[DFT-LDA] orthorhombic PbSe (lead selenide) (No. 63), sheet, 2L: VBM depth below vacuum = 4.58 eV
[GGA-PBEsol] (100) orthorhombic ordered Mg0.2Cd0.8S0.2Se0.8 surface (No. 44), slab thickness = 8.5 Å: VBM depth below vacuum = 5.81 eV
[GGA-PBEsol] (010) monoclinic ordered Ge0.5Si0.5O2 surface (No. 14), slab thickness = 8.6 Å: VBM depth below vacuum = 8.45 eV
[r2SCAN meta-GGA] monoclinic Al1 Br2 N2 Nb1 (No. 6), sheet, 1-layer (remark: doubtful): VBM depth below vacuum = 5.75 eV
[HSE06@PBE] rhombohedral LaAlH6 (lanthanum aluminum hydride) (No. 166), (11-20) slab, slab thickness = 12.9 Å: VBM depth below vacuum = 5.90 eV
[HSE06@PBE] (010) monoclinic hafnium oxide surface, slab thickness = 5.2 Å: VBM depth below vacuum = 5.09 eV
[GGA-PBE] (11-20) rhombohedral Pb1 S1 Sn1 Te1 surface (No. 160), slab thickness = 4.3 Å: VBM depth below vacuum = 4.50 eV
[HSE06@PBE] 1T-SnSSe, sheet, 3L (remark: doubtful): VBM depth below vacuum = 6.11 eV
[revTPSS] orthorhombic Sc2InY2N5 (scandium indium yttrium nitride) (No. 71), (010) slab, slab thickness = 4.7 Å: VBM depth below vacuum = 3.49 eV
[r2SCAN+rVV10] hexagonal BN (boron nitride) (No. 187), sheet, 2L (remark: doubtful): VBM depth below vacuum = 6.09 eV
[PBEsol+D3(BJ)] hexagonal InGaO3 (P63/mmc), (10-10) surface, 11.5 Å film: VBM depth below vacuum = 6.08 eV
[PBEsol+U] tetragonal NiO (nickel oxide) (No. 131), (101) slab, slab thickness = 12.1 Å: VBM depth below vacuum = 6.14 eV; vs experiment: NiO (phase not stated): ionisation energy = 5.4 eV (approximate, p-type)
[PBE+D3(BJ)] Cu2TeS2Se2 (Fmm2), sheet, 2 layers (remark: doubtful): VBM depth below vacuum = 5.29 eV
[HSE06@PBE] (110) tetragonal ordered PbS0.5Se0.5 surface (No. 123), slab thickness = 9.0 Å: VBM depth below vacuum = 4.55 eV
[PBE+U] ordered Mg0.5Zn0.5F2, (100) film, ~13 Å thick ({110} of the parent tetragonal lattice), outermost F replaced by Br: VBM depth below vacuum = 5.38 eV
[GGA-PBEsol] monoclinic Pd1 Pt1 S2 Se2 (No. 7), sheet, 2L: VBM depth below vacuum = 5.06 eV
[GGA-PBEsol] (001) epsilon-bismuth oxide surface, slab thickness = 11.2 Å: VBM depth below vacuum = 5.61 eV
[GGA-PBEsol] (110) chalcopyrite cadmium tin arsenide surface, slab thickness = 4.3 Å: VBM depth below vacuum = 5.28 eV
[GGA-PBE] (100) orthorhombic ordered Hf0.5Ti0.5O2 surface (No. 31), slab thickness = 3.9 Å: VBM depth below vacuum = 7.65 eV
[GGA-PBEsol] (11-20) trigonal Al1 Ga1 N1 P1 surface (No. 156), slab thickness = 6.9 Å: VBM depth below vacuum = 5.27 eV
[PBE+D4] BaSrF2Cl2 (Imma), (110) surface, 4.3 Å film: VBM depth below vacuum = 7.53 eV
[GGA-PBEsol] rhombohedral BiSb (bismuth antimonide) (No. 160), (11-20) slab, slab thickness = 11.1 Å: VBM depth below vacuum = 4.39 eV
[GGA-PBEsol] orthorhombic AgAlO2 (silver aluminate) (No. 33), (010) slab, slab thickness = 6.9 Å: VBM depth below vacuum = 5.93 eV
[GGA-PBE] (10-10) rhombohedral ordered PbS0.75Se0.25 surface (No. 166), slab thickness = 6.2 Å: VBM depth below vacuum = 4.61 eV
[r2SCAN meta-GGA] Bi5 Sb1 Se1 Te8, sheet (remark: doubtful): VBM depth below vacuum = 5.55 eV
[HSE06@PBE] (100) orthorhombic zinc germanium nitride surface (No. 33), slab thickness = 8.3 Å: VBM depth below vacuum = 6.42 eV
[RPBE] (010) monoclinic ordered GaP0.25As0.25Sb0.5 surface (No. 8), slab thickness = 10.3 Å: VBM depth below vacuum = 4.58 eV
[r2SCAN meta-GGA] Sb4Se3Te3 (Pm), sheet, 1 layer (remark: doubtful): VBM depth below vacuum = 5.59 eV
[HSE06@PBE] monoclinic ordered HfSe0.75S1.25 (No. 8), sheet, 1-layer: VBM depth below vacuum = 6.37 eV
[GGA-PBEsol] (100) R-niobium pentoxide surface, slab thickness = 19.3 Å: VBM depth below vacuum = 5.84 eV; vs experiment: Nb2O5 (phase not stated): ionisation energy = 7.79 eV
[GGA-PBEsol] tetragonal AgInSe2 (silver indium selenide) (No. 129), (100) slab, slab thickness = 7.9 Å: VBM depth below vacuum = 4.69 eV
[r2SCAN meta-GGA] hexagonal Li2AgP (lithium silver phosphide) (No. 194), (0001) slab, slab thickness = 7.7 Å: VBM depth below vacuum = 2.10 eV